Simulation summary

Within HSE06 on r²SCAN geometries, an O atom (bonded to 2 In and 1 Ga; 3.96 Å from the defect) at an O vacancy with one H 2.1 Å away (charge -1; as H on metal; the missing O was bonded to 1 In and 3 Zn; the metals nearest to the vacant site are Zn at 1.6 Å, Zn at 1.9 Å, In at 2.0 Å, Zn at 2.7 Å and Zn at 3.3 Å) in amorphous indium gallium zinc oxide with an atomic ratio of In:Ga:Zn = 3:1:1 (remark: such values missed their lab check; a learned potential made the glass; it may ionize in a larger cell; metals trap two of the electrons, and in HSE06 such forms are almost never as stable as charge +1) is found to have an oxygen-17 quadrupolar coupling C_Q of 3.12 MHz.

Within r²SCAN, an O atom (bonded to 1 In, 1 Ga and 2 Zn; 3.93 Å from the defect) at interstitial H (charge -1; as a hydroxyl; nearest metals Ga at 2.3 Å, Zn at 2.4 Å, In at 2.7 Å, Zn at 2.8 Å and In at 2.9 Å) in amorphous indium gallium zinc oxide with an atomic ratio of In:Ga:Zn = 5:1:3 (remark: such values missed their lab check; a learned potential made the glass; it may ionize in a larger cell; metals trap two of the electrons, and in HSE06 such forms are almost never as stable as charge +1; includes a lasting rearrangement of the glass) is found to have an oxygen-17 quadrupolar coupling C_Q of -1.55 MHz and an EFG tensor asymmetry of 0.47.

Within LAK on r²SCAN geometries, an O atom (bonded to 1 In, 1 Ga and 1 Zn at 1.83 to 2.05 Å) in amorphous In-Ga-Zn oxide (In:Ga:Zn = 1:4:1) (defect-free, quenched sample 8) (remark: such values missed their lab check; a learned potential made the glass) is found to have an oxygen-17 quadrupolar coupling C_Q of 4.48 MHz.

Within LAK on r²SCAN geometries, an O atom (bonded to 2 Ga and 2 Zn; 2.69 Å from the defect) at an O vacancy holding one H (charge +1; as H on metal; the missing O was bonded to 3 Ga; nearest metals Ga at 1.9 Å, Ga at 2.0 Å, Ga at 2.3 Å, Ga at 3.4 Å and Ga at 3.4 Å) in a-GaZnO (Ga:Zn = 5:1) (remark: such values missed their lab check; a learned potential made the glass) is found to have an oxygen-17 quadrupolar coupling C_Q of -2.30 MHz.

An O atom (bonded to 2 In and 2 Zn at 1.94 to 2.23 Å) in amorphous indium gallium zinc oxide with an atomic ratio of In:Ga:Zn = 2:1:1 (defect-free, melt-quenched sample 8) was studied in r²SCAN with semicore states (remark: such values missed their lab check; a learned potential made the glass), where its oxygen-17 quadrupolar coupling C_Q equals 2.34 MHz.

An O atom (bonded to 3 In and 1 Ga; 3.48 Å from the defect) at an O vacancy (charge 0; the missing O was bonded to 1 In and 2 Ga; nearest metals Ga at 1.7 Å, Ga at 2.0 Å, In at 2.4 Å, In at 2.9 Å and Ga at 3.7 Å) in a-InGaO (In:Ga = 2:1) was studied in r²SCAN (remark: such values missed their lab check; a learned potential made the glass; it may ionize in a larger cell; the sign means little, as η is near 1), where its oxygen-17 quadrupolar coupling C_Q equals 1.58 MHz and its EFG tensor asymmetry equals 0.99.

An O atom (bonded to 3 In; 2.95 Å from the defect) at an O vacancy with one H 2.8 Å away (charge -1; as H on metal; the missing O was bonded to 3 In; the metals nearest to the vacant site are In at 1.4 Å, Zn at 2.0 Å, Zn at 2.4 Å, In at 2.5 Å and Zn at 3.2 Å) in amorphous In-Zn oxide (In:Zn = 2:1) was studied in LAK on r²SCAN geometries (remark: such values missed their lab check; a learned potential made the glass; the structure isn't a minimum in HSE06; it may ionize in a larger cell; metals trap two of the electrons, and in HSE06 such forms are almost never as stable as charge +1), where its oxygen-17 quadrupolar coupling C_Q equals 4.60 MHz.

Within LAK on r²SCAN geometries, an O atom (bonded to 1 In and 3 Zn; 2.54 Å from the defect) at an O vacancy with one H 2.6 Å away (charge -1; as H on metal; the missing O was bonded to 2 In and 1 Zn; the metals nearest to the vacant site are Zn at 1.7 Å, In at 1.7 Å, In at 1.9 Å, In at 3.2 Å and Zn at 3.7 Å) in a-InZnO (In:Zn = 1:2) (remark: such values missed their lab check; a learned potential made the glass; metals trap two of the electrons, and in HSE06 such forms are almost never as stable as charge +1) is found to have an oxygen-17 quadrupolar coupling C_Q of 1.20 MHz.

An O atom (bonded to 2 In and 2 Ga; 3.23 Å from the defect) at an O vacancy with one H 2.9 Å away (charge -1; as H on metal; the missing O was bonded to 1 In, 1 Ga and 2 Zn; the metals nearest to the vacant site are Ga at 1.7 Å, In at 1.9 Å, Zn at 2.2 Å, Zn at 2.3 Å and In at 3.6 Å) in amorphous In-Ga-Zn oxide (In:Ga:Zn = 3:2:1) was studied in LAK on r²SCAN geometries (remark: such values missed their lab check; a learned potential made the glass; it may ionize in a larger cell; metals trap two of the electrons, and in HSE06 such forms are almost never as stable as charge +1), where its oxygen-17 quadrupolar coupling C_Q equals 2.70 MHz.

Within LAK on r²SCAN geometries, an O atom (bonded to 1 Ga and 3 Zn at 1.84 to 2.15 Å) in a-GaZnO (Ga:Zn = 1:5) (defect-free, melt-quenched sample 4) (remark: such values missed their lab check; a learned potential made the glass) is found to have an oxygen-17 quadrupolar coupling C_Q of -2.56 MHz.

An O atom (bonded to 2 Ga and 2 Zn; 2.90 Å from the defect) at an O vacancy holding one H (charge -1; as H on metal; the missing O was bonded to 2 Ga and 1 Zn; nearest metals Ga at 1.4 Å, Zn at 1.8 Å, Ga at 2.2 Å, Ga at 3.1 Å and Ga at 3.2 Å) in a-GaZnO (Ga:Zn = 2:1) was studied in r²SCAN (remark: such values missed their lab check; a learned potential made the glass; metals trap two of the electrons), where its oxygen-17 quadrupolar coupling C_Q equals -4.68 MHz and its EFG tensor asymmetry equals 0.42.

An O atom (bonded to 3 Ga; 3.51 Å from the defect) at an O vacancy (charge +2; the missing O was bonded to 3 Ga; nearest metals Ga at 1.7 Å, Ga at 2.1 Å, Ga at 2.2 Å, Ga at 2.5 Å and Ga at 3.3 Å) in amorphous In-Ga oxide (In:Ga = 1:5) was studied in LAK on r²SCAN geometries (remark: such values missed their lab check; a learned potential made the glass), where its oxygen-17 quadrupolar coupling C_Q equals 4.49 MHz.

An O atom (bonded to 1 Ga and 2 Zn; 3.90 Å from the defect) at interstitial H (charge -1; as a hydroxyl; nearest metals Ga at 2.3 Å, Zn at 2.4 Å, Ga at 2.6 Å, Ga at 2.7 Å and Zn at 2.8 Å) in a-GaZnO (Ga:Zn = 1:2) was studied in HSE06 on r²SCAN geometries (remark: such values missed their lab check; a learned potential made the glass; it may ionize in a larger cell; metals trap two of the electrons, and in HSE06 such forms are almost never as stable as charge +1; the sign means little, as η is near 1), where its oxygen-17 quadrupolar coupling C_Q equals 4.99 MHz.

An O atom (of a hydroxyl; neighbours Ga at 1.94 Å (which has 5 O), In at 2.31 Å (6 O); H at 0.968 Å; 0.97 Å from the defect) at interstitial H (charge +1; as a hydroxyl; nearest metals Ga at 2.4 Å, Ga at 2.6 Å, In at 2.8 Å, In at 3.1 Å and Zn at 3.3 Å) in low-density amorphous InGaZnO4 (5.24 g/cm³) was studied in LAK on r²SCAN geometries (remark: such values missed their lab check; a learned potential made the glass; includes a lasting rearrangement of the glass), where its oxygen-17 quadrupolar coupling C_Q equals -7.02 MHz and its EFG tensor asymmetry equals 0.77.

Within HSE06 on r²SCAN geometries, an O atom (neighbours Zn at 1.96 Å (which has 3 O), Ga at 2.03 Å (3 O), In at 2.13 Å (5 O), Zn at 2.19 Å (4 O); 2.96 Å from the defect) at an O vacancy (charge 0; the missing O was bonded to 2 In, 1 Ga and 1 Zn; nearest metals Ga at 1.6 Å, In at 1.9 Å, Zn at 2.3 Å, In at 2.7 Å and Ga at 3.0 Å) in amorphous indium gallium zinc oxide with an atomic ratio of In:Ga:Zn = 1:1:2 (remark: such values missed their lab check; a learned potential made the glass; includes a lasting rearrangement of the glass; the sign means little, as η is near 1) is found to have an oxygen-17 quadrupolar coupling C_Q of 3.58 MHz and an EFG tensor asymmetry of 0.92.

An O atom (neighbours Ga at 1.97 Å (which has 6 O), In at 2.14 Å (6 O), In at 2.23 Å (6 O), In at 2.47 Å (5 O); 3.54 Å from the defect) at an O vacancy holding one H (charge -1; as H on metal; the missing O was bonded to 3 In and 1 Ga; nearest metals Ga at 1.7 Å, In at 2.0 Å, In at 2.4 Å, In at 2.7 Å and In at 2.9 Å) in a-InGaO (In:Ga = 1:1) was studied in LAK on r²SCAN geometries (remark: such values missed their lab check; a learned potential made the glass; the structure isn't a minimum in HSE06; it may ionize in a larger cell; metals trap two of the electrons, and in HSE06 such forms are almost never as stable as charge +1; the sign means little, as η is near 1), where its oxygen-17 quadrupolar coupling C_Q equals 2.84 MHz and its EFG tensor asymmetry equals 0.89.

An O atom (bonded to 1 In and 2 Ga; 3.34 Å from the defect) (the lower in coupling of 2 such) at an O vacancy (charge 0; the missing O was bonded to 3 In and 1 Ga; nearest metals In at 1.7 Å, Ga at 2.1 Å, In at 2.3 Å, In at 2.4 Å and Ga at 3.0 Å) in amorphous In-Ga oxide (In:Ga = 1:2) was studied in LAK on r²SCAN geometries (remark: such values missed their lab check; a learned potential made the glass; the sign means little, as η is near 1), where its oxygen-17 quadrupolar coupling C_Q equals -3.06 MHz.

An O atom (bonded to 2 In, 1 Ga and 1 Zn; 3.23 Å from the defect) at an O vacancy (charge 0; the missing O was bonded to 2 In and 1 Ga; nearest metals In at 1.3 Å, In at 1.9 Å, Ga at 2.6 Å, Zn at 3.1 Å and In at 3.9 Å) in amorphous indium gallium zinc oxide with an atomic ratio of In:Ga:Zn = 4:1:1 was studied in r²SCAN (remark: such values missed their lab check; a learned potential made the glass), where its oxygen-17 quadrupolar coupling C_Q equals 2.70 MHz and its EFG tensor asymmetry equals 0.78.

An O atom (bonded to 1 In, 2 Ga and 1 Zn at 1.89 to 2.16 Å) in amorphous indium gallium zinc oxide with an atomic ratio of In:Ga:Zn = 1:2:1 (defect-free, melt-quenched sample 6) was studied in LAK on r²SCAN geometries (remark: such values missed their lab check; a learned potential made the glass), where its oxygen-17 quadrupolar coupling C_Q equals -2.49 MHz.

Within r²SCAN, an O atom (bonded to 1 In and 3 Zn; 2.68 Å from the defect) at an O vacancy holding one H (charge -1; as H on metal; the missing O was bonded to 1 In and 3 Zn; nearest metals Zn at 1.6 Å, Zn at 1.9 Å, In at 2.1 Å, Zn at 2.5 Å and Zn at 3.1 Å) in a-InZnO (In:Zn = 1:5) (remark: such values missed their lab check; a learned potential made the glass; it may ionize in a larger cell; metals trap two of the electrons, and in HSE06 such forms are almost never as stable as charge +1) is found to have an oxygen-17 quadrupolar coupling C_Q of 2.04 MHz and an EFG tensor asymmetry of 0.10.

An O atom (bonded to 4 In; 3.73 Å from the defect) at an O vacancy holding one H (charge -1; as H on metal; the missing O was bonded to 1 In, 1 Ga and 2 Zn; nearest metals Zn at 1.6 Å, Ga at 1.7 Å, Zn at 2.0 Å, In at 2.6 Å and Zn at 3.2 Å) in amorphous In-Ga-Zn oxide (In:Ga:Zn = 4:2:3) was studied in LAK on r²SCAN geometries (remark: such values missed their lab check; a learned potential made the glass; it may ionize in a larger cell; metals trap two of the electrons, and in HSE06 such forms are almost never as stable as charge +1), where its oxygen-17 quadrupolar coupling C_Q equals 2.18 MHz.

An O atom (bonded to 4 In; 3.96 Å from the defect) at interstitial H (charge -1; as a hydroxyl; nearest metals In at 2.6 Å, In at 2.7 Å, In at 2.8 Å, In at 2.8 Å and In at 2.9 Å) in In2O3 with an amorphous structure was studied in r²SCAN (remark: such values missed their lab check; a learned potential made the glass; metals trap two of the electrons, and in HSE06 such forms are almost never as stable as charge +1; includes a lasting rearrangement of the glass; the sign means little, as η is near 1), where its oxygen-17 quadrupolar coupling C_Q equals 1.60 MHz and its EFG tensor asymmetry equals 0.93.

An O atom (bonded to 2 In and 2 Zn; 3.84 Å from the defect) at an O vacancy (charge +2; the missing O was bonded to 2 In and 2 Zn; nearest metals Zn at 2.1 Å, In at 2.2 Å, In at 2.3 Å, Zn at 2.4 Å and Zn at 3.2 Å) in amorphous indium gallium zinc oxide with an atomic ratio of In:Ga:Zn = 5:1:6 was studied in HSE06 on r²SCAN geometries (remark: such values missed their lab check; a learned potential made the glass), where its oxygen-17 quadrupolar coupling C_Q equals 3.02 MHz.

An O atom (bonded to 1 In and 2 Ga; 2.16 Å from the defect) at interstitial H (charge -1; as a hydroxyl; nearest metals In at 2.6 Å, Ga at 2.7 Å, In at 2.8 Å, Ga at 2.8 Å and In at 2.8 Å) in amorphous indium gallium zinc oxide with an atomic ratio of In:Ga:Zn = 2:2:1 was studied in LAK on r²SCAN geometries (remark: such values missed their lab check; a learned potential made the glass; metals trap two of the electrons, and in HSE06 such forms are almost never as stable as charge +1; includes a lasting rearrangement of the glass), where its oxygen-17 quadrupolar coupling C_Q equals -4.28 MHz.